Calculated properties

| Crystal | Symmetry | Case | Method | Remark | Result |
|---|---|---|---|---|---|
| cubic Sc2O3 | Ia-3 | Cl migration by the interstitial mechanism, path: the lowest for long-range travel, charge +1 | r²SCAN | a rival form or path lies close; not checked against measurements | migration volume (positive if pressure raises the barrier) -4.3 Å³; slope of the migration barrier with tensile biaxial strain in the (001) plane (minimum over orientations) -32 meV/%; slope of the migration barrier with tensile biaxial strain in the (001) plane (maximum over orientations) 170 meV/%; slope of the migration barrier with tensile strain under uniaxial stress along [110] (minimum over orientations) -126 meV/%; slope of the migration barrier with tensile strain under uniaxial stress along [110] (maximum over orientations) 102 meV/% |
| HZO | No. 7 | Ga on the Hf site complexed with Si on the Hf site, polar orthorhombic phase, Hf and Zr in alternate (001) planes, charge -1, C1 symmetry, local vibrational mode: the highest of 3, mainly a stretch of O-Si | r²SCAN | its lab check passed, but had no case like this | harmonic wavenumber 906 cm-1; harmonic wavenumber (³⁰Si in place of ²⁸Si at the defect's Si) 896 cm-1; harmonic wavenumber (¹⁸O in place of ¹⁶O at an O 1.64 Å from the defect's Si) 891 cm-1 |
| a free-standing (100) film of 6 cation layers cut from polar orthorhombic (Pca21) Hf0.5Zr0.5O2 | - | polar axis c, Hf and Zr in alternate planes, 1×2 cell, bare, doped with 1 Be for Hf and 1 O vacancy per 51 Å² cell, dopants in the outermost cation layer at the face with the lower vacuum level before doping | LDA on r²SCAN+rVV10 geometries | the same calculation in r2SCAN+rVV10 missed its lab check; the doped film is only metastable with the dopants in the middle; includes a rearrangement of a face with the dopants in the middle | segregation energy from the film's middle (negative if favorable) -2.921 eV per Be |
| Si(100)-(2×1):H with one H per dimer atom | - | etch step H2O2(g) → H2O (near the surface, with no covalent bond to it) + O (on the site's neighbour Si and a further Si), with the surface's Si-Si parted (the first reaction of H2O2 near the Si-Si back bond of (*Si)2(*SiH)SiH; biaxially strained by -2%), lateral cell size: 1.14 nm² | r²SCAN+rVV10 | - | zero-point correction to the activation barrier (from the adsorbed state) -0.08 eV; zero-point correction to the transition-state energy (relative to the separated reactants) -0.04 eV; zero-point correction to the adsorption energy before reaction 0.04 eV |
| rutile germanium dioxide | No. 136 | N on the O site complexed with N on the O site, charge 0, spin 1, about C2h symmetry, nucleus: O with 3 Ge at 1.88 to 1.90 Å, 2.69 Å from the atom with the most spin, mean of 4 alike | r²SCAN on HSE06 geometries | in a test radical the isotropic part was over 25% off the all-electron value | isotropic ¹⁷O hyperfine coupling a -1.00 MHz; axial ¹⁷O hyperfine coupling b (A∥ = a + 2b) -1.39 MHz |
| monoclinic HfO2(-111), initially bare, with 3.1 HF per nm² added | - | recoil ejection of HfF from the surface, center-of-mass impulse on HfF along the outward normal, with its Hf atom 2.23 Å below the highest atom and 5 Hf-O bonds to the substrate, cell area 1.31 nm², T = 0 K | r²SCAN+rVV10 on r²SCAN geometries | not checked against measurements | frozen-atom removal energy (to take neutral HfF far away with every atom frozen) 20.44 eV |
| bare Pt(111) | - | one impact of a neutral 4 eV Xe atom, incident at 45° from the normal, on a line that passes 0.89 Å from Pt at the top and 1.11 Å from Pt at the top, slab at 0 K, at the moment of the greatest force on the projectile | r²SCAN | not checked against measurements; one trajectory, not a mean | potential energy (relative to the slab at rest and the projectile far away) 1.94 eV |
| ordinary-density a-SiO2 constructed with a bond-switching algorithm | - | one HCl molecule, at the bottleneck of one simulation cell, centered 2.49 Å from the nearest atom of the unperturbed glass, shortest guest–host contact H···O 2.55 Å | transition-state theory on r²SCAN+rVV10 | not checked against measurements; the glass is a bond-switching model; may hold only below about 10^5 Pa; the gas only turns or shifts at the saddle; the top is approximate, as no saddle converged; uncertain by an order of magnitude or more; a real film may be far more permeable | log10 of the permeability in mol/(m s Pa) (that cell's, dilute gas, 25 °C) -22.8 |
| Se-doped 3C-SiC (F-43m) with 3.12% of the Si sites substituted (1.5×10²¹ cm⁻³) | - | neutral dopants in a periodic supercell, lattice constants fixed at the undoped r2SCAN values, -43m site symmetry, without SOC | TASK on r²SCAN geometries | not checked against measurements; another form is close in energy, and other methods may prefer it | Fermi level above the conduction band edge (undoped host with as many electrons in jellium) 1.041 eV |
| interstitial F in the subsurface of Si/Ti-terminated TiSi(210) | - | axes b < c < a, the most weakly bound atom of an adsorbed layer of 5.1 F atoms/nm² (5 per cell), with the others left on the surface, most stable site 2.15 to 4.3 Å deep | rev-vdW-DF2 | - | height of F above the clean surface's top atoms -3.38 Å; distance from F to the nearest Ti 2.04 Å; distance from F to the nearest Si 2.11 Å; distance from F to the nearest other F of the layer 5.95 Å; Bader charge of F -0.90 e |
| β-Si3N4(0001) slab terminated by 6.0 NH2 and 6.0 NH per square nanometer of surface | - | C atom (in a molecule with no bond to the surface; bonded to 3 H and C; one of 6 alike) of intact adsorbed 2,2,6,6-tetramethyl-3,5-heptanedione (enol), θ = 0.67 nm⁻² | HSE06 ΔSCF on r²SCAN+rVV10 geometries | its lab check passed, but had no case like this | core-level C 1s binding energy (from the vacuum level of the adsorbate-free surface, calibrated to one measured line) 289.25 eV |
| diffusion of the pair of substitutional Sb and a vacancy on Si sites along the Σ5 (310)[001] symmetric tilt grain boundary in fluorite NiSi2 | - | - | RPBE | not checked against measurements | segregation energy from the same defect in bulk NiSi2 (negative if bound) -0.72 eV |
| amorphous In-Ga-O with In:Ga = 1:2 | - | O atom (bonded to 1 In and 2 Ga; 2.96 Å from the defect) at an O vacancy with one H 3.6 Å away (charge -1; as H on metal; the missing O was bonded to 1 In and 2 Ga; the metals nearest to the vacant site are In at 1.5 Å, Ga at 1.7 Å, In at 2.5 Å, Ga at 3.0 Å and Ga at 3.3 Å) | LAK on r²SCAN geometries | such values missed their lab check; a learned potential made the glass; metals trap two of the electrons, and in HSE06 such forms are almost never as stable as charge +1 | quadrupole coupling C_Q of ¹⁷O 5.18 MHz |
| insertion channel of the gas-phase SiF2 + MoOCl3 reaction leading to MoO(SiClF2)Cl2 | - | - | PW6B95-D3(BJ)//ωB97X-D3(BJ) | the same calculation in ωB97M-V missed its lab check on activation energies | transition-state enthalpy at 298 K (relative to the separated reactants, doublet path, step 2 of 2) -112.9 kJ/mol |
| hydroxylated α-Al2O3(0001) termination with 15.3 μ-OH/nm² | - | surface O atom (bonded to 2 Al, and to Al of the adsorbate; accepting an H bond from O; level with the adsorbate-free surface's top heavy atom) beside the adsorbed product of the step O-AlMe(OiPr)* + H2O2 → O-Al(OMe)(OiPr)* + H2O (earlier: AlMe2(OiPr) monomer binds at O-H and loses Me as CH4), θ = 0.73 nm⁻² | PBEsol ΔSCF on r²SCAN+rVV10 geometries | its lab check passed, but had no case like this; the product may have lower forms | core-level O 1s binding energy (from the vacuum level of the adsorbate-free surface, calibrated to one measured line) 534.03 eV; core-level O 1s binding-energy shift (relative to the substrate's own line) -0.31 eV |
| (Si,Ce)-codoped Hf0.5Zr0.5O2 in the non-polar Pbcn phase, with Si on 3.12% and Ce on 3.12% of cation sites | - | zero stress, one Hf15Zr15SiCeO64 special quasirandom structure (SQS) | r²SCAN | not checked against measurements | energy relative to the polar Pca21 phase 39.1 meV per formula unit |
| gaseous GaMe2(OMe) | - | name: methoxodimethylgallium | binary-encounter-Bethe (BEB) theory on G0W0 levels//ωB97X-D3(BJ) | not checked against measurements | electron energy at the peak of the ionization cross section 78 eV |
| triclinic Ge4Se3S | No. 2 | N on the Se site, ordered alloy, Wyckoff position 2i, CN = 3 (Ge), d_avg = 2.56 Å, Δμ = 0 relative to the pure elements | r²SCAN+rVV10 with HSE06 band edges | not checked against measurements | formation energy with Fermi level in mid gap 1.32 eV; most stable charge with Fermi level in mid gap -1 e |
| amorphous oxide with a metal composition of In:Ga:Zn = 1:1:2 | - | H atom (neighbours Zn at 1.71 Å (which has 3 O), Ga at 1.74 Å (4 O); nearest O at 2.51 and 2.58 Å) at interstitial H (charge -1; as H on metal; nearest metals Zn at 1.7 Å, Ga at 1.7 Å, Zn at 2.6 Å, Ga at 3.2 Å and In at 3.3 Å) | r²SCAN | such values missed their lab check, which had only other elements; a learned potential made the glass; usually not the lowest form at this charge; includes a lasting rearrangement of the glass | quadrupole coupling C_Q of ²H 0.046 MHz; field-gradient asymmetry η 0.77 |
| pristine Mo(110) | - | C atom (bonded to 3 H and C; one of 4 alike) of intact adsorbed SiH2(NEt2)2, θ = 0.65 nm⁻² | r²SCAN+rVV10 | at best metastable, as a reacted form is lower | shortest bond length C-H 1.09 Å; longest bond length C-H 1.10 Å; bond length C-C 1.52 Å; height above the adsorbate-free surface's top heavy atom 3.4 Å |
| gaseous HfMe(NMe2) | - | name: (dimethylamido)(methyl)hafnium | binary-encounter-Bethe (BEB) theory on G0W0 levels//ωB97X-D3(BJ) | not checked against measurements; the spin-orbit correction may lower a closed shell slightly too much | peak total electron-impact ionization cross section 18.6 Å²; electron energy at the peak of the ionization cross section 64 eV |
| cubic TiRu | No. 221 | gold impurity atoms dissolved, chemical potentials bounded by the elemental phases or spontaneous vacancy formation, competing compounds not considered | r²SCAN | this method missed its lab check; this route is in doubt | equilibrium activation energy of diffusion by Ru vacancies, from its most stable site (Ru-rich) 7.71 eV; equilibrium activation energy of diffusion by Ru vacancies, from its most stable site (Ti-rich) 5.01 eV |
| the reaction Rh(C2H4)2(acac)* → Rh(C2H4)2* + acac* on Rh(211) precovered with 5.6 Al per nm² | - | 1.78 nm² cell, acac: acetylacetonate | harmonic transition-state theory on RPBE//rev-vdW-DF2 | may be too fast, as any rise to the separated fragments isn't counted | log10 of the reaction probability per collision from the gas (300 °C) -3.0 |
| fivefold site on the (01-12) surface of GaF3 | - | ligand transfer F* + BCl3 → Cl* + BFCl2, which hands Cl to a top Ga atom (originally bonded to 5 F; already with 1 Cl in place of as many F), in-plane supercell area: 2.01 nm2 | HSE06-D3(BJ)//r²SCAN+rVV10 | r2SCAN+rVV10 missed its lab check on barriers; other bonds change too | activation barrier (from an intermediate) 0.34 eV; transition-state energy (relative to the separated reactants) -0.88 eV; reverse barrier (from an intermediate) 0.30 eV |